Calculated properties

| formula | space group | case | theory | ionization potential [eV] |
|---|---|---|---|---|
| Hf₂MgO₅ | Cmcm | (001) facet, d_slab = 10.4 Å | PBEsol | 5.4 |